Simulation summary

A (110) film of Ta4Nb4Mo (about 14 Å thick (on the ordered crystal's own axes)) was studied in DFT-r2SCAN, where its WF equals 4.73 eV.
Within DFT-r2SCAN, the (110) surface of TaRhCuGa (F-43m) (10.8 Å film) is found to have a WF of 4.72 eV.